Calculated properties

compound, symmetry, case, functional, "shortest Y–Se separation, defect charge +1 [angstrom]", "Y displacement from the ideal lattice site, charge state +1 [angstrom]"
ordered Mg0.25Zn0.75Se, "P-43m, #215", "substitutional yttrium impurity at the magnesium site (YMg), ordered phase of the alloy", r²SCAN, 2.70, 0.02